Simulation summary

| Crystal | Symmetry | Case | Functional | Remark | Density of states N(E) averaged over approximately EF ± 0.2 eV [states/eV per atom] |
|---|---|---|---|---|---|
| Sr₂Ru₄Ge₂AsP | No. 38 | biaxially strained by +2% in the (100) plane | DFT-HSE06 | doubtful | 0.324 |